Computed values

compound	case	method	remark	result
bilayer of MoSiGeN4 (N-Si-N-Mo-N-Ge-N from the bottom) on MoSi2N4 in AbBcBbA BcCaCcB stacking	stacking listed bottom to top, anions in uppercase, layers strained to a common in-plane lattice constant	optB86b-vdW	not checked against measurements	absolute VBM position (referenced to the vacuum above) -5.866 eV; energy of the conduction band bottom with the top-side vacuum level set to zero -4.469 eV
2D Sn2SSe (SnS prototype), top Sn+S, bottom Sn+Se	energy-minimized from a polar starting model	r2SCAN+rVV10	not checked against measurements	E_VBM − E_vac,above at k = 0.78·ΓX -4.760 eV; conduction band minimum at 0.85 of the way along Γ–Y relative to the top vacuum level -3.203 eV
antiparallel bilayer of GaSe-type AlSe on GaSe in AbbA CbbC stacking	stacking listed bottom to top, anions in uppercase, layers strained to a common in-plane lattice constant	HSE06 on r2SCAN+rVV10 geometries	not checked against measurements	energy of the top of the valence band measured from the vacuum level on the upper side, at 0.18 of the distance from Γ to K -6.018 eV; layer-projected weight of the valence band maximum (VBM) on layer 1 from the bottom 61 %; layer-projected weight of the valence band maximum (VBM) on layer 2 from the bottom 39 %; M-point conduction-band minimum (CBM) measured from the upper-surface vacuum level -3.733 eV; proportion of the conduction-band-edge state localised in layer 1 from the bottom 12 %; proportion of the conduction-band-edge state localised in layer 2 from the bottom 88 %
2D Si2SSe (SnS prototype), top Si+S, bottom Si+Se	energy-minimized from a polar starting model	r2SCAN meta-GGA	not checked against measurements; another form is lower than the polar one	absolute VBM position (referenced to the vacuum above) -5.436 eV; energy of the conduction band bottom with the top-side vacuum level set to zero -3.901 eV
an antiparallel bilayer of MgCl2 in AbC AcB stacking	sites lettered from the bottom, anions in capitals	rev-vdW-DF2	not checked against measurements	absolute VBM position (referenced to the vacuum above) -8.321 eV; energy of the conduction band bottom with the top-side vacuum level set to zero -2.563 eV
bilayer of PtSSe (Se-Pt-S from the bottom) on PtSSe (S-Pt-Se from the bottom) in AbC AbC stacking	sites labeled bottom to top, uppercase for anions and lowercase for cations	rev-vdW-DF2	not checked against measurements	absolute VBM position (referenced to the vacuum above) -6.097 eV; energy of the conduction band bottom with the top-side vacuum level set to zero -5.298 eV
single-layer AlGaSSe2 with the α-In2Se3 structure, layer sequence Se–Al–S–Ga–Se from the bottom	relaxed from a polar starting structure with the fourfold-coordinated metal at the bottom and the sixfold-coordinated one on top	r2SCAN+rVV10	not checked against measurements; the polar form has no barrier to reversal; another form is lower than the polar one	absolute Γ-point VBM position (referenced to the vacuum above) -6.580 eV; M-point conduction-band minimum (CBM) measured from the upper-surface vacuum level -4.880 eV
parallel bilayer of GaSe-type AlTe in AbbA BccB stacking	sites labeled bottom to top, uppercase for anions and lowercase for cations	r2SCAN+rVV10	not checked against measurements	energy of the top of the valence band measured from the vacuum level on the upper side, at 0.12 of the distance from Γ to K -5.253 eV; layer-projected weight of the valence band maximum (VBM) on layer 1 from the bottom 49 %; layer-projected weight of the valence band maximum (VBM) on layer 2 from the bottom 51 %; M-point conduction-band minimum (CBM) measured from the upper-surface vacuum level -3.601 eV; proportion of the conduction-band-edge state localised in layer 1 from the bottom 52 %; proportion of the conduction-band-edge state localised in layer 2 from the bottom 48 %
monolayer NbOI2 in the NbOI2-type structure	+4% in-plane biaxial strain, relaxed starting from a polar phase	PBEsol with spin-orbit coupling	not checked against measurements	valence band maximum relative to the vacuum above (at X) -5.175 eV; E_CBM at Γ w.r.t. the vacuum above the top surface -4.215 eV
a bilayer of ZrSSe (Se-Zr-S from the bottom) on SnSe2 in AbC BaC stacking	sites lettered from the bottom, anions in capitals, strained to a common lattice	optB86b-vdW	not checked against measurements	absolute VBM position (referenced to the vacuum above) -5.992 eV; energy of the conduction band bottom with the top-side vacuum level set to zero -5.369 eV
HfSSe (Se-Hf-S from the bottom) on ZrS2 bilayer in AbC BcA stacking	stacking listed bottom to top, anions in uppercase, layers strained to a common in-plane lattice constant	rev-vdW-DF2	not checked against measurements	absolute VBM position (referenced to the vacuum above) -5.880 eV; energy of the conduction band bottom with the top-side vacuum level set to zero -5.448 eV
an antiparallel bilayer of GaSe-type AlS on HfS2 in AbC AccA stacking	sites lettered from the bottom, anions in capitals, strained to a common lattice	optB86b-vdW	not checked against measurements	absolute VBM position (referenced to the vacuum above) -6.276 eV; energy of the conduction band bottom with the top-side vacuum level set to zero -5.305 eV
a parallel bilayer of GaSe-type InS on SnSe2 in AbC AbbA stacking	sites lettered from the bottom, anions in capitals, strained to a common lattice	r2SCAN+rVV10	not checked against measurements	VBM energy at 0.25 of the Γ→M path referenced to the vacuum level above -6.390 eV; layer-projected weight of the valence band maximum (VBM) on layer 1 from the bottom 100 %; layer-projected weight of the valence band maximum (VBM) on layer 2 from the bottom 0.00 %; M-point conduction-band minimum (CBM) measured from the upper-surface vacuum level -5.264 eV; proportion of the conduction-band-edge state localised in layer 1 from the bottom 97 %; proportion of the conduction-band-edge state localised in layer 2 from the bottom 3 %
bilayer of GaSe-type GaInSe2 (Se-Ga-In-Se from the bottom) on GaSe-type GaInSe2 (Se-In-Ga-Se from the bottom) in AbbA BccB stacking	sites labeled bottom to top, uppercase for anions and lowercase for cations	rev-vdW-DF2 with spin-orbit coupling	not checked against measurements	energy of the top of the valence band measured from the vacuum level on the upper side, at 0.15 of the distance from Γ to K -5.850 eV; layer-projected weight of the valence band maximum (VBM) on layer 1 from the bottom 48 %; layer-projected weight of the valence band maximum (VBM) on layer 2 from the bottom 52 %; E_CBM at Γ w.r.t. the vacuum above the top surface -4.921 eV; proportion of the conduction-band-edge state localised in layer 1 from the bottom 48 %; proportion of the conduction-band-edge state localised in layer 2 from the bottom 52 %
antiparallel bilayer of CdI2-type ZnCl2 on PtS2 with AbC BaC stacking	stacking listed bottom to top, anions in uppercase, layers strained to a common in-plane lattice constant	optB86b-vdW	not checked against measurements	absolute VBM position (referenced to the vacuum above) -6.360 eV; energy of the conduction band bottom with the top-side vacuum level set to zero -4.607 eV
HfSSe (S-Hf-Se from the bottom) on GaSe bilayer with the GaSe layer on AbbA and the HfSSe layer on CaB sites	stacking listed bottom to top, anions in uppercase, layers strained to a common in-plane lattice constant	HSE06 on r2SCAN+rVV10 geometries	not checked against measurements	energy of the top of the valence band measured from the vacuum level on the upper side, at 0.17 of the distance from Γ to K -6.303 eV; layer-projected weight of the valence band maximum (VBM) on layer 1 from the bottom 89 %; layer-projected weight of the valence band maximum (VBM) on layer 2 from the bottom 11 %; M-point conduction-band minimum (CBM) measured from the upper-surface vacuum level -4.830 eV; proportion of the conduction-band-edge state localised in layer 1 from the bottom 0.00 %; proportion of the conduction-band-edge state localised in layer 2 from the bottom 100 %